formula, system, theory, remark, mean initial-state chemical shift in O 1s binding energy with respect to the same sites in the defect-free host [eV]
amorphous InGaZnO4 of low density (5.24 g/cm³), "10 O atoms (those within 4 Å of the defect) at interstitial H (charge -1; as H on metal; nearest metals Ga at 1.5 Å, Ga at 2.8 Å, Zn at 3.0 Å, Ga at 3.1 Å and Zn at 3.7 Å)", r²SCAN, "not checked against measurements; a learned potential made the glass; usually not the lowest form at this charge; without the cell's charged background, about 0.2 eV higher per unit of positive charge", -0.15